{"formula": "the gas-phase reaction GeH2(thf) → GeH2 + THF", "case": "thf: tetrahydrofuran", "xc": "a collision-limit estimate on ωB97M(2)//PBE0-D3(BJ)", "remark": "not checked against measurements", "log10 of an upper bound on the high-pressure rate constant in s⁻¹ (200 °C)": 8.2, "log10 of an upper bound on the high-pressure rate constant in s⁻¹ (300 °C)": 9.7, "log10 of an upper bound on the high-pressure rate constant in s⁻¹ (400 °C)": 10.7}
{"formula": "the gas-phase reaction CoCl2(OMe2) → CoCl2 + Me2O", "xc": "a collision-limit estimate on ωB97M-V//PBE0-D3(BJ)", "remark": "not checked against measurements", "log10 of an upper bound on the high-pressure rate constant in s⁻¹ (200 °C)": 7.9, "log10 of an upper bound on the high-pressure rate constant in s⁻¹ (300 °C)": 9.4, "log10 of an upper bound on the high-pressure rate constant in s⁻¹ (400 °C)": 10.5}
{"formula": "gas-phase reaction CuCp(C2H4) → CuCp + C2H4", "xc": "a collision-limit estimate on r2SCAN-D4//PBE0-D3(BJ)", "remark": "not checked against measurements", "log10 of an upper bound on the high-pressure rate constant in s⁻¹ (200 °C)": -7.2, "log10 of an upper bound on the high-pressure rate constant in s⁻¹ (300 °C)": -2.9, "log10 of an upper bound on the high-pressure rate constant in s⁻¹ (400 °C)": 0.0}
{"formula": "the gas-phase reaction Ir(mmp)3 → Ir(mmp)2 + mmp", "case": "mmp: 1-methoxy-2-methyl-2-propoxo", "xc": "a collision-limit estimate on r2SCAN-D4//PBE0-D3(BJ)", "remark": "not checked against measurements", "log10 of an upper bound on the high-pressure rate constant in s⁻¹ (200 °C)": -0.5, "log10 of an upper bound on the high-pressure rate constant in s⁻¹ (300 °C)": 3.4, "log10 of an upper bound on the high-pressure rate constant in s⁻¹ (400 °C)": 6.1}
{"formula": "gas-phase reaction [AlMe2(vinyl)]2 → 2 AlMe2(vinyl)", "xc": "a collision-limit estimate on ωB97M-V//PBE0-D3(BJ)", "remark": "not checked against measurements", "log10 of an upper bound on the high-pressure rate constant in s⁻¹ (200 °C)": 8.3, "log10 of an upper bound on the high-pressure rate constant in s⁻¹ (300 °C)": 10.3, "log10 of an upper bound on the high-pressure rate constant in s⁻¹ (400 °C)": 11.7}
{"formula": "gas-phase reaction WF3 → WF2 + F", "xc": "a collision-limit estimate on ωB97M(2)//PBE0-D3(BJ)", "remark": "not checked against measurements; spin-orbit coupling is treated only roughly; a ground state's spin is unsure", "log10 of an upper bound on the high-pressure rate constant in s⁻¹ (200 °C)": -41.4, "log10 of an upper bound on the high-pressure rate constant in s⁻¹ (300 °C)": -31.5, "log10 of an upper bound on the high-pressure rate constant in s⁻¹ (400 °C)": -24.6}
{"formula": "the gas-phase reaction Ta(NtBu)(NEt2)3 → Ta(NtBu)(NEt2)2 + NEt2", "xc": "a collision-limit estimate on PBE0-D3(BJ)", "remark": "not checked against measurements", "log10 of an upper bound on the high-pressure rate constant in s⁻¹ (200 °C)": -19.5, "log10 of an upper bound on the high-pressure rate constant in s⁻¹ (300 °C)": -12.4, "log10 of an upper bound on the high-pressure rate constant in s⁻¹ (400 °C)": -7.5}
{"formula": "gas-phase reaction Fe(CO)4(NMe3) → Fe(CO)3(NMe3) + CO", "xc": "a collision-limit estimate on PBE0-D3(BJ)", "remark": "not checked against measurements; a ground state's spin is unsure", "log10 of an upper bound on the high-pressure rate constant in s⁻¹ (200 °C)": 7.7, "log10 of an upper bound on the high-pressure rate constant in s⁻¹ (300 °C)": 9.8, "log10 of an upper bound on the high-pressure rate constant in s⁻¹ (400 °C)": 11.2}
{"formula": "gas-phase reaction [CaCl2]2 → 2 CaCl2", "xc": "a collision-limit estimate on ωB97M-V//PBE0-D3(BJ)", "remark": "not checked against measurements", "log10 of an upper bound on the high-pressure rate constant in s⁻¹ (200 °C)": -6.3, "log10 of an upper bound on the high-pressure rate constant in s⁻¹ (300 °C)": -2.2, "log10 of an upper bound on the high-pressure rate constant in s⁻¹ (400 °C)": 0.7}
{"formula": "gas-phase reaction [Cu(OtBu)]2 → 2 Cu(OtBu)", "xc": "a collision-limit estimate on ωB97M(2)//PBE0-D3(BJ)", "remark": "not checked against measurements", "log10 of an upper bound on the high-pressure rate constant in s⁻¹ (200 °C)": -8.2, "log10 of an upper bound on the high-pressure rate constant in s⁻¹ (300 °C)": -3.3, "log10 of an upper bound on the high-pressure rate constant in s⁻¹ (400 °C)": 0.0}
{"formula": "gas-phase reaction ScCl3(NMe3) → ScCl3 + NMe3", "xc": "a collision-limit estimate on ωB97M(2)//PBE0-D3(BJ)", "remark": "not checked against measurements", "log10 of an upper bound on the high-pressure rate constant in s⁻¹ (200 °C)": -1.8, "log10 of an upper bound on the high-pressure rate constant in s⁻¹ (300 °C)": 1.7, "log10 of an upper bound on the high-pressure rate constant in s⁻¹ (400 °C)": 4.2}
{"formula": "gas-phase reaction Se(NMe2) → Se + NMe2", "xc": "a collision-limit estimate on ωB97M-V//PBE0-D3(BJ)", "remark": "not checked against measurements", "log10 of an upper bound on the high-pressure rate constant in s⁻¹ (200 °C)": -9.7, "log10 of an upper bound on the high-pressure rate constant in s⁻¹ (300 °C)": -5.1, "log10 of an upper bound on the high-pressure rate constant in s⁻¹ (400 °C)": -1.9}
{"formula": "gas-phase reaction P(OiPr)3 → P(OiPr)2 + OiPr", "xc": "a collision-limit estimate on r2SCAN-D4//PBE0-D3(BJ)", "remark": "not checked against measurements", "log10 of an upper bound on the high-pressure rate constant in s⁻¹ (200 °C)": -19.4, "log10 of an upper bound on the high-pressure rate constant in s⁻¹ (300 °C)": -12.4, "log10 of an upper bound on the high-pressure rate constant in s⁻¹ (400 °C)": -7.4}
{"formula": "gas-phase reaction ScCp2(NEt2) → ScCp2 + NEt2", "xc": "a collision-limit estimate on ωB97M(2)//PBE0-D3(BJ)", "remark": "not checked against measurements", "log10 of an upper bound on the high-pressure rate constant in s⁻¹ (200 °C)": -14.6, "log10 of an upper bound on the high-pressure rate constant in s⁻¹ (300 °C)": -8.4, "log10 of an upper bound on the high-pressure rate constant in s⁻¹ (400 °C)": -4.1}
{"formula": "the gas-phase reaction BMe2(CF3) → BMe2 + CF3", "xc": "a collision-limit estimate on PBE0-D3(BJ)", "remark": "not checked against measurements", "log10 of an upper bound on the high-pressure rate constant in s⁻¹ (200 °C)": -27.4, "log10 of an upper bound on the high-pressure rate constant in s⁻¹ (300 °C)": -19.3, "log10 of an upper bound on the high-pressure rate constant in s⁻¹ (400 °C)": -13.6}
{"formula": "gas-phase reaction Sn(CF3)Cl3 → SnCl3 + CF3", "xc": "a collision-limit estimate on ωB97M-V//PBE0-D3(BJ)", "remark": "not checked against measurements", "log10 of an upper bound on the high-pressure rate constant in s⁻¹ (200 °C)": -7.2, "log10 of an upper bound on the high-pressure rate constant in s⁻¹ (300 °C)": -2.6, "log10 of an upper bound on the high-pressure rate constant in s⁻¹ (400 °C)": 0.7}
{"formula": "gas-phase reaction ZrCl3(SMe) → ZrCl3 + SMe", "xc": "a collision-limit estimate on PBE0-D3(BJ)", "remark": "not checked against measurements", "log10 of an upper bound on the high-pressure rate constant in s⁻¹ (200 °C)": -19.5, "log10 of an upper bound on the high-pressure rate constant in s⁻¹ (300 °C)": -13.0, "log10 of an upper bound on the high-pressure rate constant in s⁻¹ (400 °C)": -8.3}
{"formula": "gas-phase reaction InCl(NH2)2 → InCl(NH2) + NH2", "xc": "a collision-limit estimate on r2SCAN-D4//PBE0-D3(BJ)", "remark": "not checked against measurements", "log10 of an upper bound on the high-pressure rate constant in s⁻¹ (200 °C)": -11.2, "log10 of an upper bound on the high-pressure rate constant in s⁻¹ (300 °C)": -6.0, "log10 of an upper bound on the high-pressure rate constant in s⁻¹ (400 °C)": -2.4}
{"formula": "gas-phase reaction GaH3(NMe3) → GaH3 + NMe3", "xc": "a collision-limit estimate on ωB97M(2)//PBE0-D3(BJ)", "remark": "not checked against measurements", "log10 of an upper bound on the high-pressure rate constant in s⁻¹ (200 °C)": 5.4, "log10 of an upper bound on the high-pressure rate constant in s⁻¹ (300 °C)": 7.5, "log10 of an upper bound on the high-pressure rate constant in s⁻¹ (400 °C)": 8.9}
{"formula": "gas-phase reaction MoO2Cl2(py) → MoO2Cl2 + pyridine", "case": "py: pyridine", "xc": "a collision-limit estimate on r2SCAN-D4//PBE0-D3(BJ)", "remark": "not checked against measurements", "log10 of an upper bound on the high-pressure rate constant in s⁻¹ (200 °C)": 10.3, "log10 of an upper bound on the high-pressure rate constant in s⁻¹ (300 °C)": 11.7, "log10 of an upper bound on the high-pressure rate constant in s⁻¹ (400 °C)": 12.8}
{"formula": "the gas-phase reaction Ti(NHtBu)(NMe2)3 → Ti(NMe2)3 + NHtBu", "xc": "a collision-limit estimate on ωB97M-V//PBE0-D3(BJ)", "remark": "not checked against measurements; unsure, as CCSD(T) disagrees", "log10 of an upper bound on the high-pressure rate constant in s⁻¹ (200 °C)": -18.0, "log10 of an upper bound on the high-pressure rate constant in s⁻¹ (300 °C)": -11.4, "log10 of an upper bound on the high-pressure rate constant in s⁻¹ (400 °C)": -6.7}
{"formula": "gas-phase reaction IrCp(cod) → Ir(cod) + Cp", "case": "cod: 1,5-cyclooctadiene", "xc": "a collision-limit estimate on ωB97M(2)//PBE0-D3(BJ)", "remark": "not checked against measurements", "log10 of an upper bound on the high-pressure rate constant in s⁻¹ (200 °C)": -36.1, "log10 of an upper bound on the high-pressure rate constant in s⁻¹ (300 °C)": -26.2, "log10 of an upper bound on the high-pressure rate constant in s⁻¹ (400 °C)": -19.2}
{"formula": "the gas-phase reaction SnMe3(hmds) → SnMe3 + hmds", "case": "hmds: bis(trimethylsilyl)amido", "xc": "a collision-limit estimate on CCSD(T)//PBE0-D3(BJ)", "remark": "not checked against measurements", "log10 of an upper bound on the high-pressure rate constant in s⁻¹ (200 °C)": -18.5, "log10 of an upper bound on the high-pressure rate constant in s⁻¹ (300 °C)": -11.7, "log10 of an upper bound on the high-pressure rate constant in s⁻¹ (400 °C)": -6.9}
{"formula": "gas-phase reaction BMe2Et → BMeEt + Me", "xc": "a collision-limit estimate on PBE0-D3(BJ)", "remark": "not checked against measurements", "log10 of an upper bound on the high-pressure rate constant in s⁻¹ (200 °C)": -27.5, "log10 of an upper bound on the high-pressure rate constant in s⁻¹ (300 °C)": -19.4, "log10 of an upper bound on the high-pressure rate constant in s⁻¹ (400 °C)": -13.7}